interstitial O<sub>2</sub> in an amorphous In–Ga–Zn oxide with atomic ratio In:Ga:Zn = 3:1:1, site beside a cavity, triplet O<sub>2</sub> when q = 0, no metal–O bond at either end / hybrid DFT (HSE06) (remark: a learned potential made the glass; not checked against measurements, and a related check on crystals missed; one site in one model; includes a lasting rearrangement of the glass) / effective correlation energy U: 0.34 eV
polar Pca2₁ phase of ZrO<sub>2</sub> with 3.12 cat.% Mg and compensating vacancies on 1.56% of O sites, ε = +1% (biaxial), (001) film, Zr<sub>31</sub>MgO<sub>63</sub> SQS supercell, uniform P reversal, oxygen moving across the cation planes via a Pbcm structure / r²SCAN+rVV10 / mean travel of the anions relative to the cations: 0.722 Å / effective charge of an anion over its travel: -2.02 e
amorphous Si<sub>2</sub>N<sub>2</sub>O surface bearing 1.7 NH<sub>2</sub> groups, 3.4 OH groups and 3.4 NH groups per square nanometer, etch step (*O)SiF3 + HF(g) → *OH + SiF4(g) (HF breaking the last Si-O back bond; once the site has reacted with 2 HF; the site also has a dative bond to *NH2), at the Si that starts bonded to F at 1.64, F at 1.64, F at 1.67, N at 1.75 and O at 1.77 Å, whose 1.77 Å bond breaks, 1.18 nm² cell / r²SCAN+rVV10 (remark: this method missed its lab check on barriers; a higher saddle may lie on the way; its edge-sharing tetrahedra may be unusually reactive; one patch of a glass that a learned potential made; one site of one small amorphous model; the reference surface relaxed to a lower form; the saddle covers only a later part of the step; the surface is metastable, as it has a lower form) / activation barrier (from the adsorbed state): 1.73 eV / transition-state energy (relative to the separated reactants): 0.99 eV
monoclinic As2Se3 in P21/c, Si on As's site, on the 4e site with 3 Se neighbours at a mean 2.42 Å / DD-RSH-CAM / distance from the Si atom to its nearest neighbour, Se (charge +1): 2.26 Å / displacement of the Si atom from the lattice site (charge +1): 0.57 Å / distance from the Si atom to its nearest neighbour, Se (charge -1): 2.39 Å / displacement of the Si atom from the lattice site (charge -1): 0.07 Å
amorphous Ga-Zn oxide (Ga:Zn = 1:1), Zn atom (bonded to 4 O; 2.67 Å from the defect) at interstitial H (charge -1; as a hydroxyl; nearest metals Ga at 2.2 Å, Ga at 2.4 Å, Zn at 2.4 Å, Zn at 2.6 Å and Zn at 2.7 Å) / LAK on r²SCAN geometries (remark: such values missed their lab check; a learned potential made the glass; metals trap two of the electrons, and in HSE06 such forms are almost never as stable as charge +1; includes a lasting rearrangement of the glass) / quadrupole coupling C_Q of ⁶⁷Zn: 19.5 MHz
single Cu adatom on the Mo(110) surface alloy with 25 at.% Au in the outermost layer / transition-state theory on RPBE with r²SCAN+rVV10's prefactor (remark: not checked against measurements; the added element's arrangement is assumed) / rate per path of hopping in the easiest direction (25 °C): 6300 s⁻¹ / rate per path of hopping in the easiest direction (100 °C): 330000 s⁻¹ / rate per path of hopping in the easiest direction (250 °C): 3e+07 s⁻¹ / rate per path of hopping in the easiest direction (400 °C): 3.6e+08 s⁻¹
polar orthorhombic (Pca21) Hf0.5Zr0.5O2 with Ti on 6.25% of the cation sites, clamped to the polar phase's (001) plane at -1% biaxial strain, in its own lowest orientation, one quasi-random Hf15Zr15Ti2O64 cell / DFT (LDA) (remark: not checked against measurements) / theoretical band gap (counting any defect levels): 3.06 eV
Cl atom adsorbed on bare ZrN(100), surface coverage 0.73 /nm² / vdW-DF2 (remark: the same calculation in r2SCAN+rVV10 missed its lab check) / adsorption energy (negative if bound): -4.52 eV / adsorption energy (against half a free Cl2 molecule): -3.38 eV
amorphous HfO<sub>2</sub> on an amorphous InGa<sub>3</sub>Zn<sub>2</sub>O<sub>8</sub> substrate, Ga atom (bonded to 3 O at 1.82 to 1.84 Å and 1 N at 1.86 Å; bonded to the added N; 6.8 Å into the amorphous InGa3Zn2O8 from the interface) at an O vacancy with added N (charge -1; 6.2 Å into the amorphous InGa3Zn2O8 from the interface) in a stack / hybrid DFT (HSE06) (remark: one small model of the interface; includes a wider rearrangement of the stack) / intrinsic-atomic-orbital (IAO) charge of Ga (ground state): 0.95 e
otherwise H-covered Si(001)-2×1, band of the twist of BH2 bonded to Ge and Si (mixed with the wag of H bonded to B and Si; one mode per cell) at the reacting site after the step B2H6(g) → BH3* + BH3(g) (at the two atoms of one dimer (bare Si and bare Ge)), 2.4 nm² cell / rev-vdW-DF2 (remark: the product may have lower forms) / harmonic wavenumber: 926 cm-1
α-cristobalite SiO2(101) with 4.9 single silanols per nm², Cl atom (in Cl3H2HfO3Si; bonded to Si; one of 3 alike) of the adsorbed product of the step Hf-O-H* + SiCl4 → Hf-O-SiCl3* + HCl (earlier: HfCl4 binds at O-H and loses Cl as HCl, then H2O replaces the grafted group's Cl with OH, releasing HCl (three times)), coverage 0.61 per nm² / PBEsol ΔSCF on r²SCAN+rVV10 geometries (remark: not checked against measurements; the product may have lower forms) / core-level Cl 2p3/2 binding-energy shift (relative to Cl bonded to Si in gaseous SiCl4): -1.08 eV
ZnF<sub>2</sub> (110), reaction Zn* + 2 F* + HNMe2(g) → Zn vacancy + ZnF(NMe2)(g) + HF(g) at a top Zn atom (originally bonded to 5 F), surface area of 1.65 nm² per cell / RPBE//r²SCAN+rVV10 (remark: r2SCAN+rVV10 missed its lab check on which materials etch) / overall reaction energy per atom removed: 2.44 eV
zinc(II) oxide, Mn at the Zn position, μ<sub>tot</sub>(q = +1) = 4 μB, μ<sub>tot</sub>(q = 0) = 5 μB / HISS + one-dimensional multiphonon theory with HSE06 coupling (remark: from an extrapolated curve; such values missed their lab check badly, and real capture can be far faster) / direct multiphonon capture cross-section at 300 K (hole capture at charge 0): 6.6e-15 cm²
vacancy of B beside an adatom of H in free-standing monolayer h-BN / dielectric-dependent range-separated hybrid r²SCAN (remark: an unsure charge correction; such values missed their lab check) / transition level above valence band (-1/-2): 6.92 eV / transition level relative to the vacuum level (-1/-2): -0.93 eV
gaseous Ga(C5Me5), name: (pentamethylcyclopentadienyl)gallium / ωB97M-V without VV10//ωB97X-D3(BJ) (remark: not checked against measurements) / mean static electronic polarizability: 22.3 Å³
the aqueous cleavage of the Si-O bond of Si(CH(CH3)2)(OH)2-OSiH3 (a cluster model of a low-k film or a silane's monolayer) by HF, 3 further explicit waters, etchant at 1 mol/L, associative path / LC-ωPBE-D3(BJ)/SMD//B3LYP-D4 (remark: this method missed its lab check; in ωB97M-V/SMD it lies below a neighboring minimum, so is no barrier from that side) / Gibbs energy of the second transition state relative to the separated reactants (H transfer, 25 °C): 58.1 kJ/mol
W in Im-3m, randomly placed Al atoms on W sites, 3.0 per 100 lattice sites / r²SCAN on PBEsol geometries / rough share of the projected density of states at the Fermi level (on W): 100 % / rough share of the projected density of states at the Fermi level (on Al): 0.0 %
cobalt disilicide in Fm-3m, Ag diffusion by exchange with a vacancy, Co-site substitutional–vacancy pair, vacancy also on the Co site / DFT (r2SCAN) (remark: this method missed its lab check; an upper bound) / activation energy of diffusion at a fixed vacancy concentration: 2.29 eV
the gas-phase dissociative electron attachment e⁻ + In(SiMe3)Cl2 → InCl2 + SiMe3⁻ / ωB97M-V//ωB97X-D3(BJ) (remark: not checked against measurements) / thermochemical threshold energy at 0 K: 2.00 eV
single Mo adatom on the Ru(0001) surface alloy with 25 at.% Pd in the outermost layer / transition-state theory on r²SCAN+rVV10 (remark: not checked against measurements; the added element's arrangement is assumed) / rate per path of hopping in the easiest direction (25 °C): 5.5e-15 s⁻¹ / rate per path of hopping in the easiest direction (100 °C): 1.4e-09 s⁻¹ / rate per path of hopping in the easiest direction (250 °C): 0.0019 s⁻¹ / rate per path of hopping in the easiest direction (400 °C): 5.0 s⁻¹
gas-phase reaction Ti(CH3)2Cp2 → Ti(CH3)2Cp + Cp / a collision-limit estimate on ωB97M-V//PBE0-D3(BJ) with Lindemann falloff (remark: not checked against measurements; unsure, as CCSD(T) disagrees) / log10 of an upper bound on the rate constant in s⁻¹ (300 °C, in 100 Pa of N2): -5.2
gas-phase reaction GaH3 + H2O → GaH2(OH) + H2 / ωB97M(2)//PBE0-D3(BJ) (remark: not checked against measurements; the barrier from the reactants' complex may be much higher) / activation enthalpy at 298 K (one step, from separated reactants): 46.0 kJ/mol
Ca-substituted wurtzite ZnO (4.17% cation-site substitution), zero stress, single Zn<sub>46</sub>Ca<sub>2</sub>O<sub>48</sub> SQS, lowest-energy unconstrained switching path found, 48 f.u. reversed / DFT (r2SCAN) (remark: not checked against measurements) / switching barrier: 55.8 meV per formula unit
perovskite (SrTiO<sub>3</sub>)_8 containing 1 Ti-site Nb and 1 O-site N, zero-stress geometry in P1, lowest-energy atomic arrangement found, axes chosen so that a<sub>pc</sub> ≤ b<sub>pc</sub> ≤ c<sub>pc</sub> / PBEsol on r²SCAN+rVV10 geometries (remark: not checked against measurements) / mean Born effective charge of Nb along a: 7.26 e / mean Born effective charge of Nb along b: 7.32 e / mean Born effective charge of Nb along c: 7.73 e / mean Born effective charge of O along a: -3.24 e / mean Born effective charge of O along b: -3.26 e / mean Born effective charge of O along c: -2.97 e